With PBEsol on rescaled r²SCAN geometries, we obtain for a free-standing 1.19 nm thick (111) film of Au [Fm-3m] (5 atomic layers, with 6.8 Cl atoms/nm² adsorbed in an ordered layer on the top face, 300 K, current along [1-21]) (remark: not checked against measurements; the adsorbed atoms are so close that they probably repel and overlap) a conductance per unit width in the ballistic limit of 11.9 G₀/nm, a ballistic conductance per unit cross-sectional area of 0.781 ×10¹⁵ S/m², a (G_bal/A)/(G_bal/A)_bulk of 0.884, a conductivity relative to bulk at the same constant relaxation time of 0.678 and a ballistic conductance ratio G/G_clean (same crystallographic direction) of 0.905.
Calculations on a substrate-free layer, 0.76 nm thick, parallel to the (10-10) plane of Al3 Ni2 [No. 164] (thickness 7 atomic layers, two Al-terminated surfaces, T = 300 K, I ∥ [0001]) with r2SCAN (remark: not checked against measurements) yield a ballistic-limit G/W (chemical potential shift Δμ = -0.2 eV) of 2.90 G₀/nm, a ballistic-limit G/W (chemical potential shift Δμ = -0.1 eV) of 2.82 G₀/nm, a ballistic-limit G/W (chemical potential shift Δμ = +0.1 eV) of 3.28 G₀/nm and a ballistic-limit G/W (chemical potential shift Δμ = +0.2 eV) of 3.60 G₀/nm.
Calculations on a substrate-free layer, 0.74 nm thick, parallel to the (010) plane of dinickel silicide [No. 62] (conduction along [100] at 300 K, 4 atomic planes thick) with RPBE on rescaled r²SCAN geometries (remark: not checked against measurements) yield a conductance per unit width in the ballistic limit of 5.92 G₀/nm, a ballistic conductance per unit cross-sectional area of 0.608 ×10¹⁵ S/m², a (G_bal/A)/(G_bal/A)_bulk of 0.923 and a conductivity relative to bulk at the same constant relaxation time of 0.529.
Calculations on a substrate-free layer, 1.3 nm thick, parallel to the (0001) plane of tantalum(III) nitride [No. 187] (9-atomic-layer slab, Ta termination on both surfaces, ordered Cl overlayer adsorbed on the upper one at a coverage of 6.7 atoms/nm², 300 K, current ∥ [1-100]) with r2SCAN (remark: not checked against measurements; a slightly lower magnetic state may exist; the adsorbed atoms are so close that they probably repel and overlap) yield a ballistic-limit G/W (chemical potential shift Δμ = -0.2 eV) of 7.19 G₀/nm, a ballistic-limit G/W (chemical potential shift Δμ = -0.1 eV) of 6.08 G₀/nm, a ballistic-limit G/W (chemical potential shift Δμ = +0.1 eV) of 3.78 G₀/nm and a ballistic-limit G/W (chemical potential shift Δμ = +0.2 eV) of 3.22 G₀/nm.
Calculations on a substrate-free layer, 0.65 nm thick, parallel to the (0001) plane of osmium [No. 194] (3 layers of atoms, upper face decorated with ordered nitrogen adatoms (7.7 nm⁻²), J ∥ [1-100], T = 300 K) with PBEsol on rescaled r²SCAN geometries (remark: not checked against measurements) yield a conductance per unit width in the ballistic limit of 10.8 G₀/nm, a ballistic conductance per unit cross-sectional area of 1.30 ×10¹⁵ S/m², a (G_bal/A)/(G_bal/A)_bulk of 1.14, a conductivity relative to bulk at the same constant relaxation time of 0.690 and a ballistic conductance ratio G/G_clean (same crystallographic direction) of 0.879.
With PBEsol + non-self-consistent spin-orbit coupling on rescaled r²SCAN geometries, we obtain for a substrate-free layer, 1.62 nm thick, parallel to the (10-10) plane of niobium disilicide [No. 180] (atomic layers: 23, termination: Si on both faces, as-cut spacing to next Si layer: 0.66 Å, temperature: 300 K, transport direction: [1-210]) (remark: not checked against measurements) a conductance per unit width in the ballistic limit of 4.55 G₀/nm, a ballistic conductance per unit cross-sectional area of 0.219 ×10¹⁵ S/m², a (G_bal/A)/(G_bal/A)_bulk of 0.607 and a conductivity relative to bulk at the same constant relaxation time of 0.336.
With PBEsol + non-self-consistent spin-orbit coupling on rescaled r²SCAN geometries, we obtain for a substrate-free layer, 0.67 nm thick, parallel to the (0001) plane of rhenium [No. 194] (conduction along [1-100] at 300 K, 3 atomic planes thick) (remark: not checked against measurements) a ballistic-limit G/W (chemical potential shift Δμ = -0.2 eV) of 13.1 G₀/nm, a ballistic-limit G/W (chemical potential shift Δμ = -0.1 eV) of 14.1 G₀/nm, a ballistic-limit G/W (chemical potential shift Δμ = +0.1 eV) of 14.2 G₀/nm and a ballistic-limit G/W (chemical potential shift Δμ = +0.2 eV) of 13.1 G₀/nm.
With PBEsol on rescaled r²SCAN geometries, we obtain for a substrate-free layer, 0.87 nm thick, parallel to the (111) plane of titanium disilicide [No. 70] (a<b<c axis convention, 14 atomic layers, both sides ending in Si with the cut 0.28 Å above the next Si layer, ordered layer of adsorbed H (4.4 atoms/nm²) on the top surface, evaluated at 300 K for current along [10-1]) (remark: not checked against measurements) a ballistic-limit G/W (chemical potential shift Δμ = -0.2 eV) of 4.45 G₀/nm, a ballistic-limit G/W (chemical potential shift Δμ = -0.1 eV) of 3.97 G₀/nm, a ballistic-limit G/W (chemical potential shift Δμ = +0.1 eV) of 3.78 G₀/nm and a ballistic-limit G/W (chemical potential shift Δμ = +0.2 eV) of 3.41 G₀/nm.
Calculations on a substrate-free layer, 0.69 nm thick, parallel to the (100) plane of niobium monoarsenide [No. 109] (4 layers of atoms, upper face decorated with ordered oxygen adatoms (2.4 nm⁻²), J ∥ [010], T = 300 K) with PBEsol + non-self-consistent spin-orbit coupling on rescaled r²SCAN geometries (remark: not checked against measurements; a slightly lower magnetic state may exist) yield a conductance per unit width in the ballistic limit of 2.79 G₀/nm, a ballistic conductance per unit cross-sectional area of 0.314 ×10¹⁵ S/m², a (G_bal/A)/(G_bal/A)_bulk of 6.76 and a conductivity relative to bulk at the same constant relaxation time of 3.02.
With r2SCAN, we obtain for a substrate-free layer, 1.13 nm thick, parallel to the (101) plane of ditungsten nitride [No. 141] (18 atomic layers thick, W termination on both surfaces, each cut 0.94 Å above the underlying N/W plane, T = 300 K, I ∥ [1-1-1]) (remark: not checked against measurements; magnetic here, unlike the bulk, perhaps spuriously; functionals differ widely on its moments) a ballistic-limit G/W (chemical potential shift Δμ = -0.2 eV) of 5.56 G₀/nm, a ballistic-limit G/W (chemical potential shift Δμ = -0.1 eV) of 6.06 G₀/nm, a ballistic-limit G/W (chemical potential shift Δμ = +0.1 eV) of 5.54 G₀/nm and a ballistic-limit G/W (chemical potential shift Δμ = +0.2 eV) of 5.49 G₀/nm.
With r2SCAN, we obtain for a free-standing 0.43 nm thick (10-11) film of TaSi2 [P6222] (11 atomic layers, both faces Si-terminated and cut 0.67 Å above the next Si layer, 300 K, current along [11-2-3]) (remark: not checked against measurements; magnetic here, unlike the bulk, perhaps spuriously; functionals differ widely on its moments; very sensitive to the Fermi level) a ballistic-limit G/W (chemical potential shift Δμ = -0.2 eV) of 1.91 G₀/nm, a ballistic-limit G/W (chemical potential shift Δμ = -0.1 eV) of 1.90 G₀/nm, a ballistic-limit G/W (chemical potential shift Δμ = +0.1 eV) of 1.74 G₀/nm and a ballistic-limit G/W (chemical potential shift Δμ = +0.2 eV) of 1.27 G₀/nm.
Calculations on a substrate-free layer, 1.96 nm thick, parallel to the (111) plane of Al2 Sc1 [No. 227] (17-atomic-layer slab, both surfaces Al-terminated, unrelaxed spacing of 1.64 Å to the subsurface Sc layer, T = 300 K, transport along [1-21]) with RPBE on rescaled r²SCAN geometries (remark: not checked against measurements) yield a ballistic-limit G/W (chemical potential shift Δμ = -0.2 eV) of 13.6 G₀/nm, a ballistic-limit G/W (chemical potential shift Δμ = -0.1 eV) of 12.2 G₀/nm, a ballistic-limit G/W (chemical potential shift Δμ = +0.1 eV) of 9.06 G₀/nm and a ballistic-limit G/W (chemical potential shift Δμ = +0.2 eV) of 8.55 G₀/nm.
Calculations on a substrate-free layer, 3.06 nm thick, parallel to the (100) plane of ruthenium monosilicide [No. 221] (thickness 21 atomic layers, two Si-terminated surfaces, T = 300 K, I ∥ [011]) with PBEsol + non-self-consistent spin-orbit coupling on rescaled r²SCAN geometries (remark: not checked against measurements) yield a ballistic-limit G/W (chemical potential shift Δμ = -0.2 eV) of 20.8 G₀/nm, a ballistic-limit G/W (chemical potential shift Δμ = -0.1 eV) of 19.6 G₀/nm, a ballistic-limit G/W (chemical potential shift Δμ = +0.1 eV) of 17.1 G₀/nm and a ballistic-limit G/W (chemical potential shift Δμ = +0.2 eV) of 16.5 G₀/nm.
With PBEsol + non-self-consistent spin-orbit coupling on rescaled r²SCAN geometries, we obtain for a substrate-free layer, 4.01 nm thick, parallel to the (110) plane of ruthenium monoaluminide [No. 221] (conduction along [1-10] at 300 K, 19 atomic planes thick) (remark: not checked against measurements; a slightly lower magnetic state may exist) a ballistic-limit G/W (chemical potential shift Δμ = -0.2 eV) of 49.3 G₀/nm, a ballistic-limit G/W (chemical potential shift Δμ = -0.1 eV) of 47.8 G₀/nm, a ballistic-limit G/W (chemical potential shift Δμ = +0.1 eV) of 43.1 G₀/nm and a ballistic-limit G/W (chemical potential shift Δμ = +0.2 eV) of 38.8 G₀/nm.
Calculations on a substrate-free layer, 1.12 nm thick, parallel to the (111) plane of Al1 Os1 [No. 221] (thickness 13 atomic layers, two Al-terminated surfaces, T = 300 K, I ∥ [1-21]) with PBEsol + non-self-consistent spin-orbit coupling on rescaled r²SCAN geometries (remark: not checked against measurements) yield a conductance per unit width in the ballistic limit of 9.82 G₀/nm, a ballistic conductance per unit cross-sectional area of 0.677 ×10¹⁵ S/m², a (G_bal/A)/(G_bal/A)_bulk of 0.542 and a conductivity relative to bulk at the same constant relaxation time of 0.278.
With PBEsol + non-self-consistent spin-orbit coupling on rescaled r²SCAN geometries, we obtain for a substrate-free layer, 1.08 nm thick, parallel to the (100) plane of platinum dialuminide [No. 225] (thickness 7 atomic layers, two Al-terminated surfaces, T = 300 K, I ∥ [001]) (remark: not checked against measurements) a conductance per unit width in the ballistic limit of 7.36 G₀/nm, a ballistic conductance per unit cross-sectional area of 0.528 ×10¹⁵ S/m², a (G_bal/A)/(G_bal/A)_bulk of 0.607 and a conductivity relative to bulk at the same constant relaxation time of 0.433.
Calculations on a substrate-free layer, 3 nm thick, parallel to the (111) plane of cobalt metal [No. 225] (conduction along [10-1] at 300 K, 15 atomic planes thick) with r²SCAN on rescaled PBEsol geometries (remark: not checked against measurements) yield a ballistic-limit G/W (chemical potential shift Δμ = -0.2 eV) of 44.6 G₀/nm, a ballistic-limit G/W (chemical potential shift Δμ = -0.1 eV) of 44.5 G₀/nm, a ballistic-limit G/W (chemical potential shift Δμ = +0.1 eV) of 44.7 G₀/nm and a ballistic-limit G/W (chemical potential shift Δμ = +0.2 eV) of 46.0 G₀/nm.
With r2SCAN, we obtain for a free-standing 1.75 nm thick (100) film of CoSi [P213] (32 atomic layers, both faces Co/Si-terminated and cut 0.87 Å above the next Co/Si layer, with 5.2 H atoms/nm² adsorbed in an ordered layer on the top face, 300 K, current along the less conductive in-plane <100> axis) (remark: not checked against measurements; magnetic here, unlike the bulk, perhaps spuriously; functionals differ widely on its moments) a conductance per unit width in the ballistic limit of 2.93 G₀/nm, a ballistic conductance per unit cross-sectional area of 0.130 ×10¹⁵ S/m², a (G_bal/A)/(G_bal/A)_bulk of 1.97, a conductivity relative to bulk at the same constant relaxation time of 2.24, a majority-spin ballistic conductance fraction G_maj/(G_maj + G_min) of 57 % and a ballistic conductance ratio G/G_clean (same crystallographic direction) of 0.902.
With PBEsol + non-self-consistent spin-orbit coupling on rescaled r²SCAN geometries, we obtain for a free-standing 0.93 nm thick (010) film of RhSi [Pnma] (6 atomic layers, 300 K, current along [001]) (remark: not checked against measurements) a conductance per unit width in the ballistic limit of 1.99 G₀/nm, a ballistic conductance per unit cross-sectional area of 0.167 ×10¹⁵ S/m², a (G_bal/A)/(G_bal/A)_bulk of 0.708 and a conductivity relative to bulk at the same constant relaxation time of 0.376.
Calculations on a substrate-free layer, 3.02 nm thick, parallel to the (0001) plane of molybdenum monophosphide [No. 187] (19-atomic-layer slab, Mo termination on both surfaces, ordered O overlayer adsorbed on the upper one at a coverage of 5.5 atoms/nm², 300 K, current ∥ [1-100]) with r2SCAN (remark: not checked against measurements) yield a conductance per unit width in the ballistic limit of 21.4 G₀/nm, a ballistic conductance per unit cross-sectional area of 0.548 ×10¹⁵ S/m², a (G_bal/A)/(G_bal/A)_bulk of 0.924, a conductivity relative to bulk at the same constant relaxation time of 0.669 and a ballistic conductance ratio G/G_clean (same crystallographic direction) of 0.945.
Calculations on a free-standing 0.23 nm thick (100) film of HfN [Fm-3m] (1 atomic layer, 300 K, current along [001]) with PBEsol on rescaled r²SCAN geometries (remark: not checked against measurements; functionals differ widely on its moments) yield a ballistic-limit G/W (chemical potential shift Δμ = -0.2 eV) of 2.85 G₀/nm, a ballistic-limit G/W (chemical potential shift Δμ = -0.1 eV) of 3.47 G₀/nm, a ballistic-limit G/W (chemical potential shift Δμ = +0.1 eV) of 4.63 G₀/nm and a ballistic-limit G/W (chemical potential shift Δμ = +0.2 eV) of 5.05 G₀/nm.
Calculations on a substrate-free layer, 0.71 nm thick, parallel to the (111) plane of metallic silver [No. 225] (3 layers of atoms, upper face decorated with ordered chlorine adatoms (6.9 nm⁻²), J ∥ [1-21], T = 300 K) with RPBE on rescaled r²SCAN geometries (remark: not checked against measurements; the adsorbed atoms are so close that they probably repel and overlap) yield a ballistic-limit G/W (chemical potential shift Δμ = -0.2 eV) of 7.44 G₀/nm, a ballistic-limit G/W (chemical potential shift Δμ = -0.1 eV) of 7.22 G₀/nm, a ballistic-limit G/W (chemical potential shift Δμ = +0.1 eV) of 6.46 G₀/nm and a ballistic-limit G/W (chemical potential shift Δμ = +0.2 eV) of 6.53 G₀/nm.
Calculations on a free-standing 0.66 nm thick (112) film of NbP [I41md] (6 atomic layers, unlike faces with the top one Nb-terminated, with 3.4 O atoms/nm² adsorbed in an ordered layer on the top face, 300 K, current along [11-1]) with r2SCAN (remark: not checked against measurements) yield a ballistic-limit G/W (chemical potential shift Δμ = -0.2 eV) of 2.01 G₀/nm, a ballistic-limit G/W (chemical potential shift Δμ = -0.1 eV) of 1.83 G₀/nm, a ballistic-limit G/W (chemical potential shift Δμ = +0.1 eV) of 2.02 G₀/nm and a ballistic-limit G/W (chemical potential shift Δμ = +0.2 eV) of 2.42 G₀/nm.
With r²SCAN on rescaled PBEsol geometries, we obtain for a substrate-free layer, 1.21 nm thick, parallel to the (100) plane of nickel [No. 225] (conduction along [011] at 300 K, 7 atomic planes thick) (remark: not checked against measurements) a conductance per unit width in the ballistic limit of 25.0 G₀/nm, a ballistic conductance per unit cross-sectional area of 1.59 ×10¹⁵ S/m², a (G_bal/A)/(G_bal/A)_bulk of 0.938, a conductivity relative to bulk at the same constant relaxation time of 0.898 and a majority-spin ballistic conductance fraction G_maj/(G_maj + G_min) of 35 %.